Task: estimate the r2SCAN on HSE06 geometries result for a Cr_Ti center in rutile TiO₂ (space group #136) (charge 0, spin 1, about C2 symmetry, nucleus: Ti with 6 O at 1.90 to 2.01 Å, 2.93 Å from the atom with the most spin, mean of 2 alike) (remark: hardly checked against measurements for such a metal; in a test radical the isotropic part was over 25% off the all-electron value).
Answer: isotropic ⁴⁷Ti hyperfine coupling a -3.36 MHz and axial ⁴⁷Ti hyperfine coupling b (A∥ = a + 2b) -0.22 MHz